Computed values

Task: estimate the DFT-r2SCAN result for a free-standing 0.62 nm thick (110) film of CoSi (P213) (12 atomic layers, both faces Si-terminated and cut 0.58 Å above the next Co/Si layer, with 3.7 H atoms/nm² adsorbed in an ordered layer on the top face, 300 K, current along [001], by projection on atomic spheres) (remark: magnetic here, unlike the bulk, perhaps spuriously; functionals differ widely on its moments).
Answer: fraction of the ballistic conductance carried by layer 12 from the top (Si) 3.4 %

Q: What does DFT-r2SCAN give for a freestanding 1.45 nm thick membrane with (010) surface orientation, made of orthorhombic TiSi (Pnma) (8-layer slab at 300 K, current in the [001] direction, from site projections within atomic spheres)?
A: The fraction of the ballistic conductance carried by layer 1 from the top (Ti/Si) is 21.7 %, the fraction of the ballistic conductance carried by layer 2 from the top (Ti/Si) is 9.6 %, the fraction of the ballistic conductance carried by layer 3 from the top (Ti/Si) is 10.0 % and the fraction of the ballistic conductance carried by layer 4 from the top (Ti/Si) is 8.7 %.

Q: What does DFT-r2SCAN give for a freestanding NW (wire axis ∥ [110], D = 0.86 nm) of tetragonal Al₃Ti (I4/mmm) (D0_22 (TiAl3-type), 20-atom axial period as Al₁₅Ti₅, T = 300 K, axial transport, atomic-sphere projection) (remark: magnetic here, unlike the bulk, perhaps spuriously; a lower magnetic state may have been missed)?
A: The fraction of the ballistic conductance carried by undercoordinated atoms is 80.0 %.

Q: What does DFT-r2SCAN give for a freestanding 1.04 nm thick membrane with (100) surface orientation, made of cubic RuAl (Pm-3m) (7 atomic planes, Al termination on each side, ordered H adsorption on the top surface at 5.6 atoms nm⁻², [010] transport at 300 K, from projections onto atom-centered spheres)?
A: The fraction of the ballistic conductance carried by layer 7 from the top (Al) is 1.0 %.